Li2Ga2TeSe3 [C2]
functional: PBEsol, with HSE06's band energies
momentum relaxation time of holes: 27 fs
hole mobility from full matrix elements, along the best axis: 120 cm²/(V s)
holes' density-of-states mass on HSE06's bands: 0.63 mₑ
size of the Seebeck coefficient with 10¹⁸ holes per cm³, by that model: 390 μV/K
weighted hole mobility, the mobility times the density-of-states mass to the power 3/2: 37 cm²/(V s)
acoustic phonons' share of the holes' resistance, to the nearest 5%: 5 %

rock-salt LiH
functional: PBEsol, with HSE06's band energies
momentum relaxation time of holes: 58 fs
hole mobility from full matrix elements, along the best axis: 200 cm²/(V s)
holes' density-of-states mass on HSE06's bands: 2.74 mₑ
weighted hole mobility, the mobility times the density-of-states mass to the power 3/2: 920 cm²/(V s)
acoustic phonons' share of the holes' resistance: 45 %